Simulation summary

Q: What does HSE06-D3(BJ)//r2SCAN+rVV10 with a ωB97M-V cluster correction give for the reaction SiH3Cl(g) → SiH3* + Cl* (dissociative adsorption) at two bonded surface atoms (bare Ge and bare Ge) on otherwise H-covered Ge(110) (1.36 nm² cell) (remark: not checked against measurements)?
A: The E_ads of the unreacted molecule (negative = bound) is -0.48 eV and the energy of the product relative to the separated reactants is -1.70 eV.

Task: estimate the r2SCAN+rVV10 result for the reaction O-H* + SiMe3(NC4H8) → O-SiMe2(NC4H8)* + CH4 (first ligand exchange) on α-cristobalite SiO₂(101) with 4.9 Q3 silanols (single Si-OH) per nm² (1.63 nm² cell) (remark: not checked against measurements).
Answer: E_ads of the unreacted molecule (negative = bound) -1.06 eV, reaction energy from separated reactants to separated products -1.85 eV, overall reaction energy at the best site found, separated reactants to separated products -2.13 eV, energy change from separated reactants to products still adsorbed on the surface -2.02 eV and desorption energy of the gas-phase product 0.17 eV